Computed values

LDA run on Ni7As2Te (space group I4/mmm, tetragonal) finished: mean density of states in a window of roughly ±0.2 eV centred on EF = 0.724 states/eV per atom
LDA run on IrNiO4 (space group P2/c, monoclinic), (001) facet, slab thickness = 10.0 Å finished: net magnetic moment μ = 0.10 μB per atom
HSE06 run on potassium tetraiodoaurate(III) (space group P21/c, monoclinic), (001) facet, slab thickness = 13.5 Å finished: conduction band minimum below the vacuum level = 4.81 eV
HSE06 run on Ti5Ru4Ga (space group P4/mmm, tetragonal) (remark: doubtful) finished: mean density of states in a window of roughly ±0.2 eV centred on EF = 0.340 states/eV per atom
HSE06 run on Zr2Ni2Sn (space group P42/mnm), (100) surface, 3.5 Å film (remark: doubtful: it includes the strain energy of another functional's geometry) finished: E_surf = 2.01 J/m2
PET-OMat-S (machine-learned potential) run on Pd2B (space group Pnnm, orthorhombic), (110) facet, slab thickness = 10.4 Å finished: E_surf = 1.22 J/m2
LDA run on CdI2-type hafnium disulphide, Li_Hf center, substituted fraction x = 1/9 (remark: doubtful) finished: total spin magnetic moment of the cell = 1.004 μ_B
LDA run on Na2TlPS4 (space group I-42m, tetragonal), (100) facet, slab thickness = 10.6 Å finished: VBM depth below vacuum = 5.53 eV